Computed values

the Σ5 (310)[001] symmetric tilt grain boundary in fcc Cu, pulled along its normal at 0 K with the lateral lattice held, 40-site bicrystal 3.6 Å across at its narrowest with boundaries 12 Å apart, 450 eV cutoff, strain counted from the clean bicrystal's length, tension positive; RPBE; normal stress (at 0% strain) 0.6 GPa; normal stress (at 3% strain) 4.5 GPa; normal stress (at 6% strain) 7.5 GPa; normal stress (at 9% strain) 9.6 GPa; normal stress (at 12% strain) 11.4 GPa; normal stress (at 15% strain) 12.7 GPa
the Σ9 (114)[1-10] symmetric tilt grain boundary in bcc W, pulled along its normal at 0 K with the lateral lattice held, 34-site bicrystal 4.5 Å across at its narrowest with boundaries 13 Å apart, 520 eV cutoff, strain counted from the clean bicrystal's length, tension positive; RPBE (remark: not fully relaxed); normal stress (at 14.25% strain) 21.6 GPa; normal stress (at 15% strain) 20.6 GPa
Σ5 (310)[001] symmetric tilt grain boundary in bcc Mo, extension normal to the interface at 0 K, in-plane cell vectors frozen, 52-site bicrystal, minimum width 5.2 Å, interfaces 13 Å apart, 450 eV kinetic energy cutoff, strain relative to the solute-free bicrystal length, tensile stress positive; r2SCAN; normal stress (at 0% strain) -0.1 GPa; normal stress (at 3% strain) 11.1 GPa; normal stress (at 6% strain) 20.1 GPa; normal stress (at 9% strain) 26.9 GPa; normal stress (at 10.5% strain) 29.7 GPa; normal stress (at 11.25% strain) 30.9 GPa
Hg segregated to a substitutional site at the Σ5 (210)[001] STGB in fcc Al, areal density of 1 Hg per 0.18 nm² of interface, extension normal to the interface at 0 K, in-plane cell vectors frozen, 32-site bicrystal, minimum width 4.0 Å, interfaces 15 Å apart, strain relative to the Hg-free bicrystal length, tensile stress positive; r2SCAN; normal stress (at 0% strain) -3.3 GPa; normal stress (at 3% strain) 0.5 GPa; normal stress (at 6% strain) 3.3 GPa; normal stress (at 9% strain) 5.4 GPa; normal stress (at 10.5% strain) 6.2 GPa; normal stress (at 11.25% strain) 6.6 GPa